DFT results

Crystal	Space group	Case	Method	Remark	Computed band gap Eg [eV]	lab value
RbHgCO3F	P-6m2	on the lattice of RbCdCO3F	DFT (PBEsol)	doubtful: the gap is so narrow that the bands may be crossed or inverted	0.06	-
Ta2CoIrGe2	Pmc21	+2.4% biaxial strain in the (100) plane, other dimensions held	DFT (PBEsol)	-	0.00	-
CuAgCo2	#119	-	HSEsol	-	0.00	-
SnZnAgNaS4	#82	ε_biax = +3% in the (100) plane	hybrid DFT (HSE06)	-	2.00	-
anatase titania	#141	ε_biax = -1% in the (001) plane	GW (G0W0@PBE)	-	3.73	unstrained TiO2 (anatase, I41/amd): band gap = 3.2 eV (bulk)
beta-quartz GeO2	P6222	-	evGW0@r2SCAN	-	7.01	GeO2 (rutile, P42/mnm): band gap = 4.68 eV
C8H18N2O4	#12	at a pressure of 2 GPa	HSE06+D3(BJ)	-	6.77	-
calcium tungsten oxide	#13	-	hybrid DFT (HSE06)	-	4.99	-
Mg2LaTaO6	R-3	+3% uniaxial strain along [11-20]	N12	-	4.10	-
KIrTe2	R-3m	-	DFT (PBEsol)	-	0.79	-
TiTaV2C4	C2/m	on the lattice of HfTaV2C4	DFT (r2SCAN)	-	0.00	-
Al4Co2AgRu	#139	-	hybrid DFT (HSE06)	-	0.00	-
Ga2Cu2SSe3	#1	-	hybrid DFT (HSE06)	-	1.53	CuGaS0.5Se1.5 (alloy, I-42d): optical gap = 1.67 eV (absorption)
C28H24N2O4S4	#2	at a pressure of 0.5 GPa	rVV10	doubtful: the cell isn't fully relaxed	0.97	-
MnRbCsF5	#47	-	CAM-B3LYP	-	6.61	-
AlGaSc2N4	#82	uniaxial strain ∥ [110]: -3%	GW (G0W0@HSE06)	-	4.19	-